First-principles data

KCrF3 [I4/mcm] / r2SCAN+U / mh* (ab plane): 4.1 m_0 / m*h,∥c: 20 m_0
triclinic BaFe(SeO₄)₂ [P1̄, triclinic] / r2SCAN+U / mh* at 3° from [110]: 6.7 m_0
tetragonal Ba₄InTe₅ [I4, tetragonal] / r2SCAN+rVV10 / mh* (ab plane): 2.5 m_0 / m*h,∥c: 3.5 m_0
KGaF4 [Pnma] / r2SCAN / m*h,∥c: 3.5 m_0 / hole eff. mass (a direction): 22 m_0 / mh* along b: 47 m_0